First-principles data

formula; symmetry; system; method; result
stannite Cu2ZnSiTe4; -; -; r2SCAN+rVV10, quasi-harmonic to first order; "mean αL (r²SCAN, 300–1000 K) 9.8 ppm/K; thermal pressure coefficient αK_T at 300 K calculated with r²SCAN 1.65 MPa/K; average Grüneisen parameter at 300 K (r2SCAN) 1.10; direction-averaged linear expansion coefficient αL(300 K) computed with the r2SCAN functional 9.3 ppm/K"
Zn3BeO4; I-42m; start: HSE06; G₀W₀@HSE06 (with r2SCAN's spin-orbit coupling added); "lowest direct HSE06+G0W0 bandgap with SOC 4.46 eV; minimum direct gap minus fundamental gap (G0W0 on HSE06, with spin-orbit coupling) 0.00 eV"
Pd5GeSb; P4/mmm; (112) surface; r²SCAN; E_vac − EF 4.81 eV
Ga2Se3; I41md; -; r²SCAN; net magnetic moment μ 0.00 μB per atom
SrZn5; P6/mmm; (21-31) surface; r²SCAN; E_vac − EF 3.60 eV
Ba2ErV3O11; P21/c; -; r2SCAN+U; "shear elastic modulus 30 GPa; E-modulus 79 GPa"
ZnAl2Se4; I-4; -; r²SCAN; net magnetic moment μ 0.00 μB per atom
Cs2Mg3SnP4; Cm; -; HSE06; calculated electronic band gap 0.78 eV
BaSr2Ti2O7(101) surface; I4/mmm; -; r²SCAN; specific surface energy 1.05 J/m2
Ca2Pd4In3; C2/m; -; r2SCAN, with independent particles; "film k at 365 nm 2.06; Re(ñ) of the film at 365 nm 1.64"
NaGaTeO5; C2/c; -; r2SCANh; atomic volume 12.3 Å3/atom
Nb4AlC3 MAX phase; -; -; r²SCAN; net magnetic moment μ 0.00 μB per atom
CePdIn4; Cmcm; -; r²SCAN; atomic volume 23.8 Å3/atom
Er2Fe3Ga; R-3m; -; r²SCAN; "shear elastic modulus 59 GPa; E-modulus 147 GPa"
Tb2Rh4Ga3; Cmce; -; r²SCAN; atomic volume 17.0 Å3/atom
MgHg2Te3; Cc; -; r2SCAN+rVV10; atomic volume 34.2 Å3/atom